Task: estimate the OFR2 result for FePd5 [R32].
Answer: total magnetic moment per atom 0.82 Bohr magnetons per atom

Q: What does DFT-PBEsol give for ordered NaNbSe1.5S0.5 [P3m1]?
A: The softest optical mode frequency at q = 0 (negative if unstable) is 42.32 1/cm.